First-principles data

According to optB86b-vdW, ordered PtS0.2SeTe0.8 (space group P3m1, No. 156) (remark: doubtful: it includes the strain energy of another functional's geometry) has a ΔHf of -0.35 eV/atom.

At the PET-OMat-S (machine-learned potential) level, Al5GaP5Sb (space group Cm, No. 8) shows a ΔHf of -0.48 eV/atom.

At the DFT (LDA) level, Ge4C (space group C2/m) shows a ΔHf of 0.38 eV/atom.

According to DFT-PBEsol, GaSbSTe2 (space group R3m, No. 160) has a ΔHf of -0.05 eV/atom.

At the DFT-PBEsol level, Mg2Cd3O5 (space group R3m) shows a ΔHf of -1.64 eV/atom.

According to DFT (r2SCAN), ZnPbSSe (space group Pmm2, No. 25) has a ΔHf of -0.58 eV/atom.

According to DFT (LDA), AgPbSi (space group P63/mmc) (remark: doubtful: it includes the strain energy of another functional's geometry) has a ΔHf of 0.49 eV/atom.

At the DFT-PBE level, RhMn (space group Pm-3m, No. 221) shows a ΔHf of -0.18 eV/atom.

According to LAK, theta-Fe3C (remark: doubtful: it includes the strain energy of another functional's geometry) has a ΔHf of 0.28 eV/atom. As measured, it has a formation enthalpy of 5.98 kcal/mol, or 0.0648 eV/atom (orthorhombic, 298 K).

At the PET-OMat-S (machine-learned potential) level, ordered Mg0.5Cd0.5Se (space group P3m1, No. 156) (P3m1-ordered, unlike-pair fraction 12%) shows a ΔHf of -0.94 eV/atom.

At the DFT (r2SCAN) level, ordered RbSr0.5Ba0.5Br3 (space group P21/c, No. 14) (remark: doubtful: it includes the strain energy of another functional's geometry) shows a ΔHf of -2.37 eV/atom.

At the SevenNet-0 (machine-learned potential) level, ordered Mg0.5Hg0.5Se0.5Te0.5 (space group P3m1, No. 156) shows a ΔHf of -0.58 eV/atom.

According to TPSS, ordered ScTa0.5Nb0.5O4 (space group P2, No. 3) (remark: doubtful: it includes the strain energy of another functional's geometry) has a ΔHf of -3.11 eV/atom.

According to SCAN, MoWTiC2 (space group R3m, No. 160) (remark: doubtful: it includes the strain energy of another functional's geometry) has a ΔHf of -0.22 eV/atom.

According to r2SCAN+rVV10, HfSi3O8 (space group Immm, No. 71) (remark: doubtful: it includes the strain energy of another functional's geometry) has a ΔHf of -3.06 eV/atom.

At the PET-MAD-S 1.6 (machine-learned potential) level, ordered AlP0.25As0.5Sb0.25 (space group Pmm2, No. 25) shows a ΔHf of -0.52 eV/atom.

According to DFT (LDA), Hf2NbN3 (space group Cmcm) (remark: doubtful: it includes the strain energy of another functional's geometry) has a ΔHf of -2.17 eV/atom.

At the PBE+D3(BJ) level, CuSb2GaTe5 (space group P3m1) shows a ΔHf of -0.11 eV/atom.

According to DFT-PBEsol, BaMgSe2O7 (space group Ama2) (remark: doubtful: it includes the strain energy of another functional's geometry) has a ΔHf of -1.59 eV/atom.

According to DFT-PBE, ordered Zr0.5Ti0.5Si0.5Ge0.5 (space group Pmm2, No. 25) (remark: doubtful: it includes the strain energy of another functional's geometry) has a ΔHf of -0.50 eV/atom.

According to WC, WGaN2 (space group P63/mmc, No. 194) (remark: doubtful: it includes the strain energy of another functional's geometry) has a ΔHf of -0.40 eV/atom.

According to DFT (r2SCAN), YNiC2 (space group Amm2) (remark: doubtful: it includes the strain energy of another functional's geometry) has a ΔHf of -0.50 eV/atom.

At the DFT-PBE level, NbNaO2 (space group P-3m1, No. 164) shows a ΔHf of -1.68 eV/atom.

At the DFT (r2SCAN) level, SiO2 (space group P6222) (remark: doubtful: it includes the strain energy of another functional's geometry) shows a ΔHf of -3.04 eV/atom. In experiments on SiO2 (phase not stated), the formation enthalpy is -3.147 eV/atom (298 K).